First-principles data

Compound  Symmetry  Case  Method  Surface energy γ [J m-2]
La3AlO6  Cmc2_1, no. 36  (110) facet  r2SCAN+rVV10  1.06
Hf6N5  C2/m  (131) surface  r²SCAN  1.63
LiGe2N3  Cmc2_1, no. 36  (110) facet  r2SCAN+rVV10  1.71
Ti11O18  P1, no. 1  (12-3) facet  r²SCAN  1.29
Mg3CdTe4  P-43m  (100) surface  r²SCAN  0.52
strontium zirconium trioxide (SrZrO3)  Cmcm, no. 63  (110) facet  r²SCAN  1.32
NiIrSi  F-43m  (111) surface, no spin  r²SCAN  2.08
Hg4ZnSe5  R3m  (11-20) surface  r²SCAN  0.20
Hf2Mn  Fd-3m, no. 227  (331) facet  r²SCAN  2.06
HfO2  Pca21  (210) surface  r2SCAN+rVV10  1.85
Nb13Pd3  R-3m, no. 166  (10-10) facet  r²SCAN  2.47
cesium trifluoromethanolate (CsCOF3)  P2_1/c, no. 14  (102) facet  r2SCAN+rVV10  0.17
CaYCuAs2  P63mc  (10-14) surface  r²SCAN  1.07
Hg5O4Br2  Ibam, no. 72  (010) facet  r²SCAN  0.20
SrTb2Se4  Pnma, no. 62  (100) facet  r²SCAN  0.51
Hf3Zr9O4  R32  (11-26) surface  r²SCAN  1.84